DFT results

r2SCAN meta-GGA gives the (1 0 0) surface of orthorhombic EuDyCuS$_{3}$ [#62] (S-terminated, with Dy and S beneath) (remark: 4f moments left out) a moment within spheres of topmost atoms (Eu) of 6.82 μB.
r2SCAN meta-GGA predicts that the (1 0 1) surface of orthorhombic MnB$_{4}$ [#58] (B-terminated, with B and Mn beneath) has a moment within spheres of topmost atoms (Mn) of 0.43 μB.
r2SCAN+U gives the (01$\bar{1}$2) surface of rhombohedral CoRuF$_{6}$ [#148] (terminated by a half-occupied layer of F, with 2 F, CoRu, 2 F, 2 F and 2 F beneath) a moment within spheres of topmost atoms (Co) of 2.59 μB and a moment within spheres of topmost atoms (Ru) of 1.07 μB.
r2SCAN+U predicts that the (11$\bar{2}$0) surface of 2H delafossite CuFeO$_{2}$ (CuFeO$_{2}$-terminated, with CuFeO$_{2}$ beneath) has a moment within spheres of topmost atoms (Fe) of 3.68 μB.